First-principles data

We ran r2SCAN+SOC on HgBaK<sub>2</sub>Cl<sub>6</sub> (R3) and found that its valence-band spin-splitting energy is 10 meV, its coefficient α of the SOC-induced valence-band spin splitting is 0.13 eV Å and its spin-splitting energy ΔE (CB) is 0.00 meV.
We ran r2SCAN+SOC on monoclinic AgCl3LiTl (#11) and found that its valence-band spin-splitting energy is 0.00 meV, its coefficient α of the SOC-induced valence-band spin splitting is 0.00 eV Å, its spin-splitting energy ΔE (CB) is 0.00 meV and its linear spin-splitting coefficient of the conduction band is 0.00 eV Å.